## Cu6 Ga1 Pb1 [Pmm2, No. 25], -3% uniaxial deformation along [100]
DFT (PBEsol) results
maximum distance from Ga to its first-shell neighbors: 2.869 Å
avg. transverse strain εT: 1.427 %

## In2Ga3As5 [Imm2], -2.4% biaxial strain in the (001) plane
DFT (r2SCAN) results
maximum distance from Ga to its first-shell neighbors: 2.462 Å
out-of-plane strain ε⊥ for the (001) orientation: 2.203 %